Calculated properties

Compound & Case & Method & Remark & Result \\
\hline
C substituting for Si at the coincidence interface of tetragonal MoSi2(110) with β-Si3N4(0001) & one solute atom per 0.53 nm², matched at 3:1 surface cells, rotated by 29.9°, Si3N4 strained by 3.1% and 2.8% & DFT (r2SCAN) & not checked against measurements; an idealized interface, with no sites tried inside the Si3N4; the fracture surfaces are metastable & free-surface segregation energy from a substitutional site in bulk MoSi2 (negative if bound), solute on the MoSi2 fracture surface -1.60 eV \\
Mg-Ge co-doped wurtzite AlN with 25% Mg and 25% Ge on the cation sites & stress-free, one quasi-random Al24Mg12Ge12N48 cell & DFT (r2SCAN) & the same calculation in r2SCAN+rVV10 missed its lab check & thickness-mode electromechanical coupling coefficient kt² 5.1 % \\